Computed values

| Formula | Space group | Method | Mean distance from Nb to its 15 nearest neighbours [Å] |
|---|---|---|---|
| Ta2NbRu3GeSi2 | Amm2 | r2SCAN meta-GGA | 2.956 |
| orthorhombic Ti₄TaNbP₂ | Amm2 | r2SCAN meta-GGA | 3.004 |